Simulation summary

- In₂S₃ (space group Cc, #9): CAM-B3LYP calculated minimum vertical band gap 5.375 eV [experiment: In2S3 (β, tetragonal, spinel type, I41/amd): smallest direct gap = 2.03 eV]